Calculated properties

Formula; Symmetry; Method; Remark; ΔE_mix vs. P-3m1 Ba3Au2Zn2As4 and P-3m1 Sr3Au2Zn2As4 [meV/atom]
BaSr5Au4Zn4As8; C2/m; HSE; doubtful: it includes the strain energy of another functional's geometry; 2.846
monoclinic Ba2SrAu2Zn2As4; C2/m, monoclinic; HSE; doubtful: it includes the strain energy of another functional's geometry; 4.734
monoclinic Ba3Sr3Au4Zn4As8; C2/m, monoclinic; HSE; doubtful: it includes the strain energy of another functional's geometry; 6.790